{"formula": "rhombohedral Mg1 S2 Sn1", "sg": "R-3m", "xc": "r²SCAN+rVV10", "binding energy of a hydrogen-like acceptor [meV]": 1.1, "orbital radius of a hydrogen-like acceptor [Å]": 82.1, "binding energy of a hydrogen-like donor [meV]": 1.2, "orbital radius of a hydrogen-like donor [Å]": 75.9, "static permittivity that screens a point charge": 76.0}
{"formula": "monoclinic ordered In0.875Al0.125S", "sg": "Pm", "xc": "r²SCAN+rVV10", "binding energy of a hydrogen-like acceptor [meV]": 43.7, "orbital radius of a hydrogen-like acceptor [Å]": 11.7, "binding energy of a hydrogen-like donor [meV]": 31.4, "orbital radius of a hydrogen-like donor [Å]": 16.2, "static permittivity that screens a point charge": 13.9}
{"formula": "orthorhombic Ho1 In2 O6 Tb1", "sg": "Pmc21", "xc": "r2SCAN", "binding energy of a hydrogen-like acceptor [meV]": 42.6, "orbital radius of a hydrogen-like acceptor [Å]": 5.4, "binding energy of a hydrogen-like donor [meV]": 7.2, "orbital radius of a hydrogen-like donor [Å]": 31.8, "static permittivity that screens a point charge": 32.0}
{"formula": "orthorhombic Ga2 S3", "sg": "C2221", "xc": "r2SCAN", "binding energy of a hydrogen-like acceptor [meV]": 183.4, "orbital radius of a hydrogen-like acceptor [Å]": 4.2, "binding energy of a hydrogen-like donor [meV]": 42.4, "orbital radius of a hydrogen-like donor [Å]": 17.7, "static permittivity that screens a point charge": 9.6}
{"formula": "rutile-type SiO2", "xc": "r2SCAN", "binding energy of a hydrogen-like acceptor [meV]": 261.45, "orbital radius of a hydrogen-like acceptor [Å]": 2.8, "binding energy of a hydrogen-like donor [meV]": 72.22, "orbital radius of a hydrogen-like donor [Å]": 9.4, "static permittivity that screens a point charge": 10.5}
{"formula": "rhombohedral Pb1 Se3 Te1", "sg": "R3c", "xc": "r²SCAN+rVV10", "binding energy of a hydrogen-like acceptor [meV]": 6.9, "orbital radius of a hydrogen-like acceptor [Å]": 42.7, "binding energy of a hydrogen-like donor [meV]": 45.9, "orbital radius of a hydrogen-like donor [Å]": 6.1, "static permittivity that screens a point charge": 24.3}
{"formula": "Sn4SF6", "sg": "R3", "xc": "r²SCAN+rVV10", "binding energy of a hydrogen-like acceptor [meV]": 68.1, "orbital radius of a hydrogen-like acceptor [Å]": 5.4, "binding energy of a hydrogen-like donor [meV]": 48.9, "orbital radius of a hydrogen-like donor [Å]": 7.3, "static permittivity that screens a point charge": 21.2}
{"formula": "rhombohedral Cs1 Na1 O3 Sn2", "sg": "R32", "xc": "r2SCAN", "binding energy of a hydrogen-like acceptor [meV]": 104.2, "orbital radius of a hydrogen-like acceptor [Å]": 8.6, "static permittivity that screens a point charge": 8.3}